With SevenNet-0 (machine-learned potential), we obtain for the TaV₃Ga₂C₂ (112̄0) surface (#156) (4.4 Å film) a surface energy σ of 2.39 J/m2.
With LC-ωPBE, we obtain for a neutral As-on-P antisite (next to 3 Ga and 1 In) in In5GaP2As4 (P3m1) (48-atom cell) a calculated largest gap near EF of 4.769 eV and a calculated gap between the highest occupied and lowest unoccupied levels of 4.769 eV.
With DFT-PBEsol, we obtain for Li substituting for Si in In2Si2O7 (Fd-3m) (1 in 8) a net magnetic moment of the simulation cell (spin only) of 3 Bohr magnetons and a largest on-site spin moment of 0.222 Bohr magnetons.
With SevenNet-0 (machine-learned potential), we obtain for CuHg₂GaTe₃S (#8) an E_f of -0.25 eV per atom.
Calculations on the LaVO₄ (001) surface (#88) (11.9 Å film) with r2SCAN+SOC (remark: doubtful: it includes the strain energy of another functional's geometry) yield a surface energy σ of 0.73 J/m2.
With r2SCAN+D3(BJ)-ATM, we obtain for a selenium substitutional on bromine (Se_Br) (next to 2 Ca) in Rb₂CaBr₄ (#12) (1 in 20) a calculated largest gap near EF of 3.090 eV and a calculated gap between the highest occupied and lowest unoccupied levels of 1.224 eV.
Calculations on a neutral Zn vacancy (site 3 of 3) in MgCd2Zn3Te6 (Pmm2) (24-atom cell) with vdW-DF2 (remark: doubtful) yield a net magnetic moment of the simulation cell (spin only) of 0.291 Bohr magnetons and a largest on-site spin moment of 0.057 Bohr magnetons.
With HSE06+D3(BJ), we obtain for a lead substitutional on antimony (Pb_Sb) (site 2 of 3) in ScSb₃Se₃Te₃ (#8) (1 in 9) (remark: doubtful) a net magnetic moment of the simulation cell (spin only) of 0.500 Bohr magnetons and a largest on-site spin moment of 0.077 Bohr magnetons.
Calculations on MnFeGa (I4mm) with DFT-PBEsol yield a speed of sound (longitudinal, polycrystalline) of 6.395 km/s, a S-wave velocity of the polycrystalline material of 3.696 km/s and a θD from elastic constants of 544.6 K.
Calculations on the (0001) surface of VAu3 (P63/mmc) (6.9 Å film) with MS-PBEl (remark: not the ground state; doubtful: it includes the strain energy of another functional's geometry) yield a surface energy σ of 0.92 J/m2.
Calculations on Ni₂In₃ (#164) with r2SCAN+rVV10 yield an electronic DOS in a window of about ±0.2 eV centered on the Fermi energy of 0.314 states/eV per atom.
Calculations on the V₃W₃N₄ (110) surface (#99) (8.2 Å film) with hybrid DFT (HSE06) (remark: doubtful: it includes the strain energy of another functional's geometry) yield a surface energy σ of 1.82 J/m2.
With hybrid DFT (HSE06), we obtain for a platinum substitutional on nickel (Pt_Ni) (13-fold site) in Ni₆Ge₂Si (#189) (1 in 18) an electronic DOS in a window of about ±0.4 eV centered on the Fermi energy of 0.207 states/eV per atom.
Calculations on the KZnP (112̄0) surface (#194) (10.1 Å film) with hybrid DFT (HSE06) yield a calculated minimum direct band gap of 1.970 eV.
Calculations on the Fr₂TaOCl₅ (100) surface (#107) (14.2 Å film) with DFT (r2SCAN) yield a conduction band minimum below the vacuum level of 3.92 eV.
Calculations on a neutral tellurium-on-yttrium antisite defect (Te_Y) in YTe₂ (#129) (24-atom cell, Y-rich) with SOGGA (remark: doubtful: it includes the strain energy of another functional's geometry) yield a formation energy E_f of 6.23 eV.
With DFT (r2SCAN), we obtain for the (010) surface of Pb5CdS6 (C2/m) (6.2 Å film) an average nearest-neighbor distance ⟨dNN⟩ of 2.802 angstrom, a slab thickness between the outermost nuclei of 3.931 angstrom and a minimum distance between any two atoms of 2.704 angstrom.
With PET-OMat-S (machine-learned potential), we obtain for a neutral Br vacancy in Cs2N3Br (P4/mbm) (24-atom cell, from the pure elements) a formation energy E_f of 3.87 eV.
With DFT (r2SCAN), we obtain for Cs2CuAs (Cmcm) a hole effective mass (harmonic mean over directions) of 1.110 m_e, a Hill-averaged shear modulus GH of 5.94 GPa, a Young's modulus (Voigt–Reuss–Hill average) of 16.09 GPa, a ν_VRH of 0.354, a speed of sound (longitudinal, polycrystalline) of 2.344 km/s and a S-wave velocity of the polycrystalline material of 1.114 km/s.
Calculations on the Ru₄Pt (101̄0) surface (#194) (9.4 Å film) with r2SCAN+rVV10+SOC yield a WF of 5.04 eV.
Calculations on Sr substituting for K in KRuO4 (I41/a) (1 in 4) with DFT (r2SCAN) (remark: doubtful) yield an electronic DOS in a window of about ±0.4 eV centered on the Fermi energy of 0.375 states/eV per atom, a spin polarization ratio near the Fermi energy of 92.39 % and a net magnetic moment of the simulation cell (spin only) of 5 Bohr magnetons.
Calculations on the La₂CrAl₃ (101̄0) surface (#194) (9.9 Å film) with hybrid DFT (HSE06) (remark: doubtful: it includes the strain energy of another functional's geometry) yield a surface energy σ of 1.04 J/m2.
Calculations on a neutral platinum-site vacancy (V_Pt) in La₂PtSi₂ (#12) (30-atom cell) with hybrid DFT (HSE06) yield an electronic DOS in a window of about ±0.4 eV centered on the Fermi energy of 0.483 states/eV per atom.
Calculations on LaRu₂GeSi (#107) with r2SCAN+SOC yield an electronic DOS in a window of about ±0.2 eV centered on the Fermi energy of 0.403 states/eV per atom.
Calculations on the LaYSc₂O₆ (110) surface (#31) (9.3 Å film) with r2SCAN+D3(BJ)-ATM yield an ionisation energy of 4.97 eV.
With DFT (r2SCAN), we obtain for the Ba₂Au₆ZnGa (101̄0) surface (#166) (7.9 Å film) a surface energy σ of 0.66 J/m2.
Calculations on the (100) surface of PtNi3Al4 (I4/mmm) (4.1 Å film) with hybrid DFT (HSE06) (remark: doubtful: it includes the strain energy of another functional's geometry) yield a surface energy σ of 1.66 J/m2.
With SevenNet-l3i5 (machine-learned potential), we obtain for Lu2ZrO5 (Cmcm) a Hill-averaged shear modulus GH of 54.05 GPa, a Young's modulus (Voigt–Reuss–Hill average) of 144.7 GPa, a ν_VRH of 0.339, a speed of sound (longitudinal, polycrystalline) of 5.572 km/s, a S-wave velocity of the polycrystalline material of 2.752 km/s and a θD from elastic constants of 371.6 K.
With PBEsol+DMFT, we obtain for a (10-10) film of Mg2Co3Ga (about 8 Å thick (on the ordered crystal's own axes), with Fe for the outermost Co) a largest screened d-shell local moment in the paramagnetic phase of 2.402 Bohr magnetons and a largest instantaneous d-shell magnetic moment of 2.591 Bohr magnetons.
With DFT (LDA), we obtain for the NiCu₂Al (100) surface (#139) (7.0 Å film) a WF of 4.79 eV.
Calculations on a neutral cobalt-on-gallium antisite defect (Co_Ga) in V₂CoGa (#123) (32-atom cell) with hybrid DFT (HSE06) yield an electronic DOS in a window of about ±0.4 eV centered on the Fermi energy of 0.626 states/eV per atom.
With DFT (r2SCAN), we obtain for Rb₂TiCl₄Br₂ (#139) an average volume per atom of 29.6 Å^3/atom.